DFT results

[optB88-vdW] Ge2SiN4 (Cc), +2.25% shear strain between [010] and [001]: CBM effective mass = 0.31 m_0
[AM05] O3-NaO2Sc: CBM effective mass = 1.12 m_0
[PBEsol] HfZrO4 (Pc): CBM effective mass = 1.37 m_0
[LDA] Bi2GeSb2Te7 (P3m1), +2% biaxial strain parallel to (0001), zero out-of-plane strain (remark: doubtful: the gap is so narrow that the bands may be inverted): CBM effective mass = 0.11 m_0
[LDA] Pb2LaTaO6 (C2/m): CBM effective mass = 0.36 m_0
[r2SCAN] RbAgIn2Br8 (P-1), at 1 GPa: CBM effective mass = 0.40 m_0
[r2SCAN+rVV10] Al5InGa2Sb2As6 (Pm) (remark: doubtful): CBM effective mass = 0.11 m_0
[AM05] ordered In0.6Al0.4P (I-4m2): CBM effective mass = 0.17 m_0